crystal  case  theory  remark  initial-state chemical shift of the Zn 1s binding energy from its mean in the defect-free film [eV]  initial-state zinc 1s core-electron binding energy minus that of the same atom without the defect [eV]
reduced-density amorphous InGaZnO4 (ρ = 5.24 g cm⁻³)  Zn atom (bonded to 3 O; to 4 O without the defect; 1.57 Å from the defect) at an O vacancy (charge 0; the missing O was bonded to 1 Ga and 2 Zn; nearest metals Zn at 1.4 Å, Zn at 1.6 Å, Ga at 1.6 Å, Zn at 3.5 Å and Ga at 3.6 Å)  r2SCAN  not checked against measurements; a learned potential made the glass; with the core hole its sign may differ  0.68  1.12